Calculated properties

## vanadium tungsten oxide (VW$_{11}$O$_{33}$) in P1
r2SCAN+U results
bulk modulus: 153 GPa